Simulation summary

According to transition-state theory on optB88-vdW//r2SCAN+rVV10, the reaction [C2H5O]* + Hf(OtBu)4 → OtBu* + [C2H5O]Hf(OtBu)3 (Hf(OtBu)4 = tetrakis(tert-butoxo)hafnium) at a full inhibitor layer of ethanol (bound by EtOH + OH* → C2H5O* + H2O; 5.9 per nm²) on amorphous HfO2 with 6.7 OH per nm² (1.19 nm² cell, gas at 10 Pa) (remark: not checked against measurements; from a constrained structure, not a true saddle; in the adsorbed product the ligand only bridges to the surface; one patch of a glass that a learned potential made; the constraint may raise the top; with estimated vibrations) has a log10 of the back-reaction rate constant in s⁻¹ at 250 °C of 8.9. According to transition-state theory on rev-vdW-DF2//r2SCAN+rVV10, the reaction WF6 → WF5* + F* on clean (110) surface of molybdenum (at a gas pressure of 10 Pa, in a 1.12 nm² simulation cell) (remark: this method missed its lab check on sticking probabilities; a higher saddle may lie on the way; a lower path may exist) has a log10 of the back-reaction rate constant in s⁻¹ at 250 °C of 4.4.